Compound	Case	Functional	Remark	Result
amorphous Al2O3 with 7.2 OH per nm²	reaction MoCl5 → MoCl4* + Cl* at a full inhibitor layer of benzotriazole (bound by benzotriazole + OH* → C6H4N3* + H2O; 3.6 per nm²), less one molecule per cell,, 1.11 nm² cell, gas at 10 Pa	transition-state theory on rev-vdW-DF2//r2SCAN+rVV10	not checked against measurements; a product has no bond to the surface, and might desorb; an unconfirmed saddle; one patch of a glass that a learned potential made; other bonds change too; the product can fall back, so it assumes a further step that takes 1 s; the slab has a lower form; with estimated vibrations	log10 of the net turnover frequency in s⁻¹ at 250 °C, neglecting competing reactions 0.6; log10 of the net turnover frequency in s⁻¹ at 400 °C, neglecting competing reactions -1.5; log10 of the net turnover frequency in s⁻¹ at 550 °C, neglecting competing reactions -3.8
gas-phase ion-pair formation e⁻ + Zn(allyl) → Zn⁺ + allyl⁻ + e⁻	-	r2SCAN-D4//ωB97X-D3(BJ)	not checked against measurements	E_th (thermochemical, 0 K) 9.20 eV
H3O⁺-mediated Ti–O bond hydrolysis in Ti(OH)3–OTi(OH)3 (TiO2 cluster model) in aqueous solution	1 M etchant, +3 explicit H2O, hydrolytic cleavage	ωB97M-V/C-PCM//B3LYP-D4	this method missed its lab check; includes the metal's uptake of water; the metal may hold too few waters; forms with a further bridge, which can be much lower, were left out	ΔG_RC relative to isolated reactants (T = 25 °C) 4.6 kJ/mol; Gibbs energy of the activated complex for titanium–oxygen bond rupture minus that of the isolated reactants at 25 °C 45.0 kJ/mol; Gibbs free energy of the product complex relative to the separated reactants at 25 °C 34.0 kJ/mol
fluorite-type cobalt disilicide	cobalt-on-silicon antisite	RPBE	not checked against measurements	isotropic elastic dipole (positive for lattice expansion) 0.0 eV
gaseous Ir(O2CH)⁺	doublet, cation of: (formato)iridium	ωB97X-D3(BJ)	-	zero point energy (ZPE) 0.662 eV; ω_min (harmonic) 384 cm-1; maximum harmonic vibrational wavenumber 3196 cm-1
gaseous SeMeCl	name: chloro(methyl)selenium	binary-encounter-Bethe (BEB) theory on Hartree-Fock orbitals with an ωB97M-V threshold	not checked against measurements	total electron-impact ionization cross section at 10 eV 0.272 Å²; total electron-impact ionization cross section at 12 eV 0.773 Å²; total electron-impact ionization cross section at 15 eV 1.97 Å²; total electron-impact ionization cross section at 20 eV 4.39 Å²; total electron-impact ionization cross section at 30 eV 7.56 Å²; total electron-impact ionization cross section at 50 eV 9.94 Å²
amorphous SiO2 with 4.1 OH per 100 Å² of surface	SiHCl3 adsorbed, A = 1.45 nm² per cell	ωB97M-V//r2SCAN+rVV10	not checked against measurements; one patch of a glass that a learned potential made; the slab has a lower form	energy of molecular adsorption, with negative values meaning bound -0.68 eV
the gas-phase dissociative ionization e⁻ + Te(OMe)2 → Te(OMe) + OCH3⁺ (rearranged) + 2 e⁻	-	PBE0-D3(BJ)//ωB97X-D3(BJ)	not checked against measurements	E_th (thermochemical, 0 K) 9.56 eV
bond-breaking step CH3CH2I* → CH2CH2I* + hydrogen adatom on molybdenum (110) with a preadsorbed CH2CHCH2 density of 2.7 nm⁻²	in-plane cell area 1.12 nm²	optB88-vdW//rev-vdW-DF2	the same calculation in rev-vdW-DF2 missed its lab check on clean surfaces' barriers; the barrier may be too high, as the path starts above the reactants' lowest state; the saddle is mainly another motion than the bond's breaking; further bonds break past the saddle	forward activation barrier from the adsorbed reactant 0.33 eV; E_a,rev (from separately adsorbed products) 0.24 eV
gas-phase dissociative attachment (e + TaF5(NH3) → NH3 + TaF5⁻)	-	r2SCAN-D4//ωB97X-D3(BJ)	not checked against measurements	E_th (thermochemical, 0 K) 0.26 eV
the reaction AlHI2* → AlI2* + H* on Al-terminated θ-CuAl2(001)	-	harmonic transition-state theory on optB88-vdW//rev-vdW-DF2	the same calculation in rev-vdW-DF2 missed its lab check on barriers	base-10 logarithm of the forward reaction rate constant in s⁻¹ at 200 °C 8.2; base-10 logarithm of the forward reaction rate constant in s⁻¹ at 300 °C 9.1; base-10 logarithm of the forward reaction rate constant in s⁻¹ at 400 °C 9.7; log10 of the site-normalized backward rate constant in s⁻¹ at unit coverages, 300 °C 8.4; reactive sticking coefficient at 300 °C (log10) 0.0
aqueous cleavage of the Ti-N bond of Ti(OOH)(OH)2-NHTi(OH)3 (a cluster model of titanium nitride in peroxide) by H3PO4	plus 3 explicit H2O, etchant conc. 1 M, route beginning with attachment of the incoming group to the metal	PBE0-D3(BJ)/SMD//B3LYP-D4	this method missed its lab check; the metal has fewer neighbors than in many solids, so may react far more easily than its film; the metal may hold too few waters; ωB97M-V's barriers on metals are below measured ones; forms with a further bridge, which can be much lower, were left out	activation free energy at 25 °C (largest rise from the reactants or any earlier minimum) 41.8 kJ/mol; decadic logarithm of the Eyring–Polanyi rate per bond in s⁻¹ at 25 °C with etchant at 1 mol dm⁻³ 5.5